Simulation summary

r2SCAN+U run on AgNiF3 (C2/m) finished: heat of formation = -1.81 eV per atom
r2SCANh run on BaO6Pb2Te (#8) finished: mean atomic volume = 16.0 Å3/atom
r2SCAN meta-GGA run on Li3Sb2Y (#164), treated as non-magnetic finished: bulk modulus K = 47 GPa
r2SCAN meta-GGA run on Co3Hf2NiSi4 (#115) finished: maximum on-site magnetic moment = 0.92 Bohr magnetons, spontaneous magnetization = 0.00 T, magnitude of the spin polarization at the Fermi level = 0.0 %, energy of the lowest non-ferromagnetic order relative to the ferromagnetic state = -5 meV per magnetic atom
DFT (PBE) run on Be2Mn (#194) finished: magnetization M = 0.00 μ_B/atom
r2SCAN+rVV10 run on SrLuAuTe3 (Cmcm) finished: heat of formation = -1.31 eV per atom
r2SCAN meta-GGA run on Al9Ca4Li3Y2 (#166) finished: heat of formation = -0.32 eV per atom
r2SCAN+U+rVV10 run on Li2O5Si2 (#37) finished: density ρ = 2.48 g/cc; vs experiment: density = 2.454 g/cm³ (orthorhombic)